Simulation summary

Formula  Space group  Method  Result
cubic Al2CNiSc3  Fd-3m, No. 227  DFT (r2SCAN)  average Sc Bader charge 1.56 e; average Ni Bader charge -2.53 e; average Al Bader charge 0.09 e; average C Bader charge -2.35 e
tetragonal BrHRa  P4/nmm, No. 129  r2SCAN+rVV10  average Ra Bader charge 1.53 e; average H Bader charge -0.72 e; average Br Bader charge -0.81 e
monoclinic BiSb2Sc4Se  P2/m, No. 10  DFT (r2SCAN)  average Sc Bader charge 1.58 e; average Bi Bader charge -1.55 e; average Sb Bader charge -1.66 e; average Se Bader charge -1.48 e
triclinic H4LiN2O6RbS2  P-1, No. 2  DFT (r2SCAN)  average Rb Bader charge 0.91 e; average Li Bader charge 0.91 e; average N Bader charge -1.39 e; average H Bader charge 0.46 e; average S Bader charge 3.90 e; average O Bader charge -1.45 e
L12 AlFe3  Pm-3m, No. 221  DFT (r2SCAN)  average Fe Bader charge -0.46 e; average Al Bader charge 1.38 e
Y3ZnAl3Si2  P-62m  DFT (r2SCAN)  average Y Bader charge 1.53 e; average Zn Bader charge -1.41 e; average Al Bader charge 0.48 e; average Si Bader charge -2.31 e
monoclinic AuBr3I2Rb6  C2/m, No. 12  r2SCAN+rVV10  average Rb Bader charge 0.82 e; average Au Bader charge -0.80 e; average I Bader charge -0.81 e; average Br Bader charge -0.84 e
ZrTe2I2  C2/m  r2SCAN+rVV10  average Zr Bader charge 1.81 e; average Te Bader charge -0.36 e; average I Bader charge -0.55 e